formula  space group  functional  cell volume per atom [Å³/atom]
Cu20NbO12(AsO4)7  P1  r2SCAN+U  11.7
Nb<sub>3</sub>Ni<sub>2</sub>  I4/mmm  r2SCAN+rVV10  15.0
Fe<sub>5</sub>Al<sub>4</sub>Si  P4/mmm  DFT (r2SCAN)  12.0
Sr3Zn4Ge4  Immm  r2SCAN+rVV10  22.0
Sr<sub>2</sub>Rh<sub>3</sub>Cu  R-3m  DFT (r2SCAN)  18.8
Pb<sub>7</sub>CdZr<sub>4</sub>Ti<sub>4</sub>O<sub>24</sub>  Fmm2  r2SCANh  13.4
Y2Hf2N3  R-3m  r2SCAN+rVV10  14.8
L12 Pd<sub>3</sub>Au  -  DFT (r2SCAN)  15.6
Ag<sub>3</sub>GeS<sub>4</sub>  I-42m  r2SCANh  22.3
MoNi<sub>8</sub>  I4/mmm  DFT (r2SCAN)  10.9
Mg<sub>14</sub>FeSnSi<sub>8</sub>O<sub>32</sub>  P-1  r2SCANh  10.6
Gd<sub>7</sub>InNb<sub>8</sub>O<sub>32</sub>  C2  DFT (r2SCAN)  12.6